Computed values

V3Pd6Ni6Al (P-6m2) by DFT (PBE) => a 5.334 Å, c-axis lattice parameter 8.500 Å